Calculated properties

| compound | theory | log10 of the forward rate constant in s⁻¹ (200 °C) | log10 of the forward rate constant in s⁻¹ (300 °C) | log10 of the forward rate constant in s⁻¹ (400 °C) | log10 of the backward rate constant in s⁻¹ (300 °C, per site at unit coverages) | log10 of the reaction probability per collision from the gas (300 °C) |
|---|---|---|---|---|---|---|
| AlHCl2* → AlCl2* + H* on Mo(110) | harmonic transition-state theory on RPBE//rev-vdW-DF2 | 12.7 | 12.8 | 12.9 | 11.7 | 0.0 |